{"compound": "amorphous InGaZnO4 quenched at 3 K/ps", "system": "O atom (bonded to 2 In and 1 Ga at 1.85 to 2.14 Å), melt-quench model no. 5, without defects", "method": "LAK on r2SCAN geometries", "remark": "such values missed their lab check; a learned potential made the glass; the sign means little, as η is near 1", "NQCC C_Q for ¹⁷O [MHz]": 4.87}
{"compound": "bixbyite Y2O3", "system": "O self-interstitial (O_{i}), charge-state-specific ground-state geometry", "method": "r2SCAN", "remark": "not checked against measurements", "E(2−/0) - E_VBM [eV]": 1.21, "shift per unit pressure of the (0/-2) defect level measured from the valence band edge, E_T − E_V [meV/GPa]": 11, "d(E_C − E_T)/dp, 0/-2 level [meV/GPa]": 16}
{"compound": "gas-phase reaction AsF3 + H2O → AsF2(OH) + HF", "method": "PBE0-D3(BJ)", "transition-state imaginary wavenumber (magnitude) [cm-1]": 396, "TS O-H bond distance (cleaving bond) [Å]": 1.067, "TS As-F bond distance (cleaving bond) [Å]": 2.075, "forming F-H bond length in the transition state [Å]": 1.344, "forming As-O bond length in the transition state [Å]": 1.960}
{"compound": "R3m-structured InGaZnO4 with 7.7×10²⁰ Ge atoms per cubic centimeter in place of 6.25% of its In atoms", "system": "crystalline, Ga and Zn in distinct layers, ordered neutral dopants, lattice constants fixed at pristine r2SCAN values, SOC neglected", "method": "r2SCAN", "remark": "not checked against measurements", "Fermi level position above the CBM (pristine host, same electron density, compensating jellium) [eV]": 1.003}
{"compound": "zinc-blende Ge0.5Si0.5", "space_group": "F-43m, cubic", "system": "Ni substitutional on Si (Ni_{Si}), ordered structure, neutral charge state, defect concentration 1×10²⁰ cm⁻³", "method": "PBEsol (partly with r2SCAN force constants) + T-matrix and Boltzmann transport", "remark": "the same calculation in r2SCAN missed its lab check; rough, as its electronic state depends on the k-points; the real, disordered material conducts heat much less well; the force constants are rough; sensitive to a small gap between the defect's levels", "mean phonon-defect scattering rate at 0.5 THz (force-constant perturbation only) [ns⁻¹]": 1.5, "mean phonon-defect scattering rate at 1 THz (force-constant perturbation only) [ns⁻¹]": 380, "mean phonon-defect scattering rate at 1.5 THz (force-constant perturbation only) [ns⁻¹]": 220, "mean phonon-defect scattering rate at 2 THz (force-constant perturbation only) [ns⁻¹]": 54, "mean phonon-defect scattering rate at 3 THz (force-constant perturbation only) [ns⁻¹]": 91, "mean phonon-defect scattering rate at 4 THz (force-constant perturbation only) [ns⁻¹]": 86}
{"compound": "gas-phase reaction TiF4 + H2 → TiHF3 + HF", "method": "transition-state theory on PBE0-D3(BJ)", "remark": "not checked against measurements; the saddle lies below the separated products", "log10(k_obs/s⁻¹) under pseudo-first-order conditions, 100 Pa co-reactant, 200 °C": -14.1, "log10(k_obs/s⁻¹) under pseudo-first-order conditions, 100 Pa co-reactant, 300 °C": -10.8, "log10(k_obs/s⁻¹) under pseudo-first-order conditions, 100 Pa co-reactant, 400 °C": -8.5}
{"compound": "disordered RuO2 on Ru(0001) with an OH density of 3.8 nm⁻² (ruthenium native-oxide model)", "system": "inhibitor layer of aniline (bound by aniline + OH* → C6H6N* + H2O), 1.57 nm² periodic slab model", "method": "optB88-vdW//r2SCAN+rVV10", "remark": "r2SCAN+rVV10 missed its lab check on layers' densities and losses; its electronic state is in doubt; one patch of a glass that a learned potential made; sensitive to the site", "saturated surface coverage, with filling stopped when sites run out or the energy gain per further molecule is more than 0.6 eV below that of the first [molecules per nm²]": 3.8}
{"compound": "RbCu4S3", "space_group": "P4/mmm, tetragonal", "system": "relaxed using the r2SCAN functional", "method": "HSE06", "areal ballistic conductance for transport normal to the (001) plane [×10¹⁵ S/m²]": 0.0860, "areal ballistic conductance for transport normal to the (100) plane [×10¹⁵ S/m²]": 0.300, "areal ballistic conductance for transport normal to the (110) plane [×10¹⁵ S/m²]": 0.288, "areal ballistic conductance for transport normal to the (101) plane [×10¹⁵ S/m²]": 0.288, "areal ballistic conductance for transport normal to the (111) plane [×10¹⁵ S/m²]": 0.282}
{"compound": "ordered In0.75Al0.25As", "space_group": "P-43m, cubic", "system": "interstitial B (B_{i}), alloy with an ordered atomic arrangement", "method": "r2SCAN+rVV10 with HSE06 band edges", "remark": "a charge may not be stable; a lower state may be missing", "most positive thermodynamically stable charge state [e]": 3}
{"compound": "interstitial hydrogen in an a-Ta2O5 stack contacted on both sides by TiN(001) electrodes", "system": "at interface 1, 5.7 Å from the electrode's outer plane, in amorphous Ta2O5, 8.6×10¹³ per cm²", "method": "LAK", "remark": "one site in one model; includes a wider rearrangement of the stack; only one void was searched; not checked against measurements", "formation energy with E_F at the electrode Fermi level, relative to H2 molecules [eV]": 0.26}
{"compound": "product complex of the gas-phase protolysis Rh(acac)3 + HCl → Rh(acac)2Cl + Hacac", "system": "singlet; Hacac: acetylacetone (enol), acac: acetylacetonate", "method": "ωB97X-D3(BJ)", "H–O distance (bond formed in the reaction) [Å]": 0.99, "Mayer bond order for the hydrogen–oxygen bond established in the course of the reaction": 0.90}
{"compound": "substrate-free HfO2 film 8 cation layers thick, cut parallel to the (110) plane of the monoclinic P21/c crystal", "system": "with 3 NH in place of 3 O per face in a 38 Å² surface unit cell", "method": "HSE06 on r2SCAN+rVV10 geometries", "remark": "not checked against measurements; sensitive to the arrangement of H; the k-mesh can miss a band edge", "EA (bulk band edge, mean of both faces) [eV]": 0.34}
{"compound": "diamond-structure Ge (Fd-3m) in which B replaces 0.463% of the atoms (N_B = 2.0×10²⁰ cm⁻³)", "system": "neutral dopants on a regular lattice, r2SCAN cell of the dopant-free crystal, SOC off, L valley used for the CBM", "method": "LAK on r2SCAN geometries", "remark": "the same calculation in HSE06 missed its lab check", "optical band gap widening [eV]": 0.269, "hole optical mass [m0]": 0.269, "intraband plasma frequency [eV]": 1.02}
{"compound": "alpha-Ga2O3", "system": "interstitial Cr (Cr_{i})", "method": "HSE06", "remark": "a lower state may be missing; less sure for a partly filled d or f shell; the host's gap may be too narrow; this method missed its lab check", "E(3+/4+) - E_VBM [eV]": 0.50, "E_CBM - E(3+/4+) [eV]": 4.14, "E(2+/3+) - E_VBM [eV]": 3.83, "E_CBM - E(2+/3+) [eV]": 0.80}
{"compound": "free pair of neutral beryllium and lutetium atoms", "system": "pair energy minus the sum of the isolated-atom energies, lowest state found", "method": "scalar-relativistic Hartree-Fock", "remark": "not checked against measurements", "interaction energy at a separation of 0.45 Å [eV]": 627.5, "interaction energy at a separation of 0.5 Å [eV]": 458.1, "interaction energy at a separation of 0.6 Å [eV]": 260.5, "interaction energy at a separation of 0.7 Å [eV]": 158.7, "interaction energy at a separation of 0.8 Å [eV]": 100.1, "interaction energy at a separation of 0.9 Å [eV]": 64.08}
{"compound": "H-covered InP(001)-2×2", "system": "reaction CH3(g) + H* → CH4(g) (abstraction by a radical) at a surface P atom, one H on each dimer, 1.39 nm² cell", "method": "transition-state theory on HSE06-D3(BJ)//r2SCAN+rVV10", "remark": "r2SCAN+rVV10 missed its lab check on barriers", "log10 r (r in s⁻¹ per free site), from the gas phase at 1 Torr and 400 °C": 4.8, "log10 r (r in s⁻¹ per free site), from the gas phase at 1 Torr and 550 °C": 4.7, "log10 r (r in s⁻¹ per free site), from the gas phase at 1 Torr and 700 °C": 4.7}